Simulation summary

a free-standing (100) film of 4 cation layers cut from tetragonal (P42/nmc) HfO2, indexed on a 3.6 × 3.6 × 5.2 Å cell, bare
functional: PBEsol in Quantum ESPRESSO on r²SCAN+rVV10 geometries
remark: not checked against measurements; the film left that phase as it relaxed, and what it became depends on the search
surface excess energy per unit area relative to the parent crystal, averaged over both sides: 1.169 J/m2

a free-standing (001) film of 6 cation layers cut from polar orthorhombic (Pca21) Hf0.5Zr0.5O2, polar axis c, Hf and Zr in alternate planes, with 2 NH3 taken up on each face per 26 Å² cell, faces named by its polarization as cut
functional: r²SCAN+rVV10
remark: not checked against measurements; the film left that phase as it relaxed, and what it became depends on the search
surface excess energy per unit area relative to the parent crystal and gaseous NH₃ at 0 K, averaged over both sides: 0.674 J/m2
energy with respect to the bulk monoclinic (P21/c) phase and isolated NH₃ at 0 K: 224.7 meV per cation

a free-standing (011) film of 8 cation layers cut from polar orthorhombic (Pca21) ZrO2, polar axis c, with 1 NH3 taken up on each face per 38 Å² cell
functional: r²SCAN on r²SCAN+rVV10 geometries
remark: not checked against measurements; includes the effect of the field from its faces' net charge; it may have no barrier to the lower form; only metastable
surface excess energy per unit area relative to the parent crystal and gaseous NH₃ at 0 K, averaged over both sides: 1.202 J/m2
energy with respect to the bulk monoclinic (P21/c) phase and isolated NH₃ at 0 K: 404.7 meV per cation